Fe3RhSi4 in R3 was studied in hybrid DFT (HSE06), where its calculated band gap equals 0.00 eV.
Within DFT (r2SCAN), IrNa2F6 in P-31m, trigonal (under 5 GPa) is found to have a largest spin moment on one atom of 0.598 μB.